{"formula": "ZnO", "case": "pair made of O-site N and Li at an interstitial site, charge +1, spin 1/2, about Cs symmetry, nucleus: Zn with 3 O at 1.93 to 1.94 Å and 1 N at 2.18 Å, 2.18 Å from the atom with the most spin", "xc": "HSE", "remark": "the isotropic part lacks core polarization", "isotropic hyperfine coupling constant of ⁶⁷Zn [MHz]": -13.4, "⁶⁷Zn anisotropic hyperfine constant b (A∥ = a + 2b) [MHz]": 9.08}
{"formula": "3C-SiC", "sg": "F-43m", "case": "Si-site Zn, 3C polytype, charge +1, spin 3/2, about Td symmetry, nucleus: Zn with 4 C at 2.07 Å, part of the defect, 2.07 Å from the atom with the most spin", "xc": "HSE", "remark": "the isotropic part lacks core polarization", "isotropic hyperfine coupling constant of ⁶⁷Zn [MHz]": -50.8, "⁶⁷Zn anisotropic hyperfine constant b (A∥ = a + 2b) [MHz]": 0.00}